Calculated properties

Q: What does r2SCAN-D4//ωB97X-D3(BJ) give for the gas-phase DEA process e⁻ + In(CF3) → In + CF3⁻ (remark: not checked against measurements)?
A: The thermodynamic energy threshold E_thr at 0 K is 0.75 eV.

Q: What does HSE06 hybrid DFT give for Ti in an interstitial position (Ti_i) in ferroelectric orthorhombic HfO2 (remark: a lower state may be missing; less sure for a partly filled d or f shell; the host's gap may be too narrow; this method missed its lab check)?
A: The donor level (+1/0) above E_v is 4.65 eV, the donor ionization energy (+1/0) is 1.42 eV, the transition level (0/−2) above E_v is 5.55 eV and the transition level (0/−2) below E_c is 0.53 eV.

Q: What does ωB97M-V/SMD//B3LYP-D4 give for the 1st TS of Si-O scission in SiO2 wet etching (etchant HF, water solvent, cluster model Si(OSiH3)F2-OSiH3) (6 further explicit waters, etchant at 1 mol/L, associative path; at this point: Si-F forms)?
A: The Wiberg bond index of the Si–O bond to the leaving group is 0.76, the intrinsic atomic orbital (IAO) charge on the Si center is 2.03 e, the leaving-oxygen IAO charge is -1.01 e and the Wiberg index of the developing Si···F bond is 0.14.

Q: What does LAK on r2SCAN geometries give for an O atom (bonded to 2 In, 1 Ga and 1 Zn; 3.46 Å from the defect) at an O vacancy holding one H (charge +1; as H on metal; the missing O was bonded to 2 In, 1 Ga and 1 Zn; nearest metals Ga at 2.0 Å, In at 2.3 Å, Zn at 2.3 Å, In at 2.4 Å and Zn at 3.3 Å) in amorphous InGaZnO4 (remark: such values missed their lab check; a learned potential made the glass)?
A: The ¹⁷O quadrupole coupling constant (C_Q) is 1.67 MHz.

Q: What does r2SCAN+rVV10//rev-vdW-DF2 give for the reaction CH3CH2CHC* → CH3CHCHC* + H* on Rh(211) (remark: not checked against measurements; the slab's lower magnetic state isn't used)?
A: The reaction energy with each species adsorbed separately is -0.54 eV.

Q: What does DFT-LDA give for rutile-type TiO2 ((101) epitaxial film at a biaxial misfit strain of -3%, P21/c phase) (remark: not checked against measurements)?
A: The theoretical electronic band gap is 1.81 eV.

Q: What does r2SCAN ΔSCF on HSE06 geometries give for an O atom (bonded to 3 Al at 1.75 to 1.89 Å; 6.0 Å into the amorphous Al2O3 from the interface) in a stack of Al2O3 film on the As-terminated GaAs(001) substrate (remark: atoms' shifts narrowly missed their lab check; one small model of the interface)?
A: The O 1s chemical shift from the average binding energy in the bulk-like region of the amorphous Al2O3 is 0.59 eV.

Task: estimate the HSE06 on r2SCAN geometries result for an In atom (bonded to 4 O at 2.03 to 2.08 Å) in amorphous In-Ga-Zn-O (In:Ga:Zn = 2:1:2) (defect-free, melt-quenched sample 4) (remark: such values missed their lab check, which had only other elements; a learned potential made the glass).
Answer: indium-115 quadrupolar coupling C_Q -182 MHz

Q: What does RPBE give for a single Co adatom on In-substituted Cu(111) (In in 1/4 of the top layer) (remark: not checked against measurements; the added element's arrangement is assumed)?
A: The lowest hopping diffusion barrier is 0.491 eV and the exchange-mechanism migration barrier of the adatom at the surface is 0.680 eV.

Task: estimate the rev-vdW-DF2//r2SCAN+rVV10 result for H2 adsorbed on bare tetragonal W2N(001), of the β-Mo2N type (surface cell area 1.46 nm²) (remark: not checked against measurements; its electronic state is in doubt; the adsorbed molecule has a nearly broken bond; the slab has a lower form).
Answer: non-dissociative adsorption energy (negative if bound) -0.66 eV

Task: estimate the G₀W₀@r2SCAN + r2SCAN relaxation energies result for a K substitutional on Si (K_Si) in zinc-blende GeSi (F-43m) (remark: not converged with the cell's size; not checked against measurements).
Answer: donor level (+1/0) above E_v 0.47 eV and acceptor ionization energy (0/−1) 0.82 eV

Task: estimate the r2SCAN with HSE06 band edges result for a Co substitutional on Zr (Co_Zr) in ZrHfO4 (Cmmm) (optimal growth conditions for doping, Co at -1.77 eV and Zr at -9.04 eV on a chemical-potential scale where the pure elements are 0) (remark: the host itself is unstable; the chemical potentials are unsure; not checked against measurements).
Answer: defect formation energy at mid-gap 0.60 eV

Task: estimate the rev-vdW-DF2 result for Al(N(CH3)2)2I adsorbed on Al-terminated θ-CuAl2(001) (remark: this method missed its lab check on binding energies).
Answer: adsorption Gibbs free energy ΔG_ads(T, p) at T = 200 °C and p = 10 Pa, harmonic approximation -1.21 eV, adsorption Gibbs free energy ΔG_ads(T, p) at T = 300 °C and p = 10 Pa, harmonic approximation -0.88 eV and adsorption Gibbs free energy ΔG_ads(T, p) at T = 400 °C and p = 10 Pa, harmonic approximation -0.55 eV

Q: What does optB88-vdW//rev-vdW-DF2 give for Cp adsorbed on Al/Ni-terminated NiAl(110) precovered with 6.4 Al(CH3) per nm² (supercell area of 0.94 nm²) (remark: the same calculation in rev-vdW-DF2 missed its lab check on clean surfaces)?
A: The formation energy ΔE_f with respect to gaseous CH4 and H2 is 6.93 eV.

Task: estimate the rev-vdW-DF2 result for subsurface interstitial H under the Ru/Si-terminated CsCl-type RuSi(110) surface (1.4 H/nm², most stable site at depth ≤ 2.15 Å).
Answer: maximum host-atom displacement 0.46 Å and strain energy in the host matrix 0.47 eV

Q: What does DD-RSH-CAM give for a Ga substitutional on W (Ga_W) in tungstenite (WS2) (P63/mmc) (remark: a lower state may be missing; this method missed its lab check)?
A: The most positive stable charge state is 0.00 e.

Task: estimate the PBE0-D3(BJ) result for the gas-phase reaction LaCl2(NEt2) → LaCl2 + NEt2.
Answer: length of the La-N bond to the dissociating ligand before dissociation 2.201 Å, cumulative Wiberg-Mayer bond order of the leaving ligand to the remaining fragment 1.11, relaxed force constant (1/compliance constant) of the scissile bond 223 N/m, atoms-in-molecules (AIM) charge on the leaving ligand in the reactant -0.56 e and unrelaxed electronic dissociation energy 379 kJ/mol

Task: estimate the HSE06 hybrid DFT result for an interstitial O2 molecule in amorphous In-Ga-Zn oxide (In:Ga:Zn = 1:3:6) (at a site beside a void where it rests at charge 0 as a triplet O2 molecule, with O bonded to no metal, and O bonded to no metal) (remark: a learned potential made the glass; not checked against measurements, and a related check on crystals missed; one site in one model; includes a lasting rearrangement of the glass).
Answer: effective correlation energy U -0.50 eV

Task: estimate the rev-vdW-DF2 result for the reaction Mo(PhEt)2(g) + 16 H2O(g) → Mo(s) + 16 CO(g) + 26 H2(g) (PhEt: ethylbenzene) (remark: this method missed its lab check, putting depositions too far uphill).
Answer: E_elec(products) − E_elec(reactants) 27.68 eV, Gibbs free energy of reaction at 200 °C and 1 bar partial pressure of each gas 6.20 eV, Gibbs free energy of reaction at 300 °C and 1 bar partial pressure of each gas 2.88 eV and Gibbs free energy of reaction at 400 °C and 1 bar partial pressure of each gas -0.48 eV

Task: estimate the HSE06 on r2SCAN+rVV10 geometries result for polar orthorhombic (Pca21) Hf0.5Zr0.5O2 with S on 3.12% of the anion sites (cell relaxed to zero stress, single Hf16Zr16O62S2 SQS, lowest-energy polarization inversion path found with no imposed uniformity, 32 f.u.) (remark: not checked against measurements).
Answer: barrier height for polarization switching 40.0 meV per formula unit

Task: estimate the r2SCAN+rVV10 result for polar o-Hf0.25Zr0.75O2 with 12.5% of the cations replaced by Gd and 3.12% of the O sites left vacant as compensation (mechanically free, single Zr21Hf7Gd4O62 SQS, monodomain, long axis as 1, polarization as 3, sign of P taken from the fluorite reference) (remark: not checked against measurements; the polar phase is strongly distorted; a more distorted form of the stress-free polar phase is lower; linear only in small strains; functionals disagree widely).
Answer: d33,f piezo coefficient of a clamped thin film (c-axis direction) -3.51 pm/V

Task: estimate the G₀W₀@r2SCAN + r2SCAN relaxation energies result for As on O's site in cubic Sc2O3 (Ia-3) (remark: the host's gap may be too narrow; not converged with the cell's size; not checked against measurements).
Answer: transition level (+3/+1) above E_v 2.90 eV and transition level (+1/−1) above E_v 3.84 eV

Task: estimate the r2SCAN with HSE06 band edges result for K in an interstitial position (K_i) in monoclinic ZrO2 (under the most favourable growth conditions for the dopant, Δμ_K = -0.01 eV relative to the elemental phase) (remark: a lower state may be missing; not checked against measurements).
Answer: charge-state +1 formation energy (E_F at the VB maximum) 1.10 eV and defect formation energy at mid-gap 3.70 eV

Task: estimate the PBE0-D3(BJ) result for the gas-phase reaction P(NHMe)3 → PH(NHMe)2 + HN=CH2.
Answer: modulus of the imaginary harmonic frequency of the transition structure 791 1/cm, transition-state C-H bond length (bond being broken) 2.038 Å, transition-state P-N bond length (bond being broken) 1.627 Å and d_TS(P-H), forming bond 1.448 Å